With DFT-r2SCAN, we obtain for TiS [#187] ((11-20) biaxial strain, ε = +2.4%) a computed E_g of 0.00 eV.
With DFT-HSE06, we obtain for CuSn2 [#225] a computed E_g of 0.00 eV.
Calculations on TiWRu3Co3 [P-4m2] (-1% biaxial strain in the (100) plane) with DFT-PBEsol yield a computed E_g of 0.00 eV.
Calculations on TiTaAl [#194] with PBEsol+DMFT yield a computed E_g of 0.00 eV.